First-principles data

crystal & space group & system & functional & remark & result \\
\hline
half-Heusler MnCoSb & F-43m & Ni substituting for Co, 1 in 8 & DFT-PBEsol & doubtful: the average over energy may be far from the value at the Fermi level itself, and can even change the other way & spin polarisation of the electronic states near the Fermi level 69.17 % \\
NbMoS$_4$ (niobium molybdenum sulfide) & Cm, No. 8 & point defect As$_\text{S}$ (site 1 of 4), 1 in 24 & r²SCAN+D3(BJ) & - & electronic density of states near the Fermi level (within about 0.4 eV) 0.452 states/eV per atom \\
PdTeSe(11-20) slab & P3m1, No. 156 & 7.8 Å film & PET-MAD-S 1.6 (machine-learned potential) & - & surface energy 0.69 J/m^2 \\
ZrTi2FeNi2 & P21/m & - & DFT-PBEsol & - & electronic density of states near the Fermi level (within about 0.4 eV) 0.762 states/eV per atom \\
Zr$_2$Ti$_3$N$_5$ (zirconium titanium nitride) & C2/m, No. 12 & - & DFT-PBE & - & electronic density of states near the Fermi level (within about 0.4 eV) 0.416 states/eV per atom \\
CdZn$_2$Te$_3$ (cadmium zinc telluride) & I-4m2, No. 119 & (100) facet, 4.4 Å film & HSE06@PBE & - & calculated lowest direct band-gap energy E$_{dir}$ 2.861 eV \\
In$_3$P$_2$As(11-20) slab & P3m1, No. 156 & 8.5 Å film & DFT-PBE & - & ionization energy 5.12 eV \\
MoP (molybdenum phosphide) & - & (10-10) thin film, about 8 Å thick, with As for the outermost P & DFT-PBE & - & electronic density of states near the Fermi level (within about 0.2 eV) 0.590 states/eV per atom \\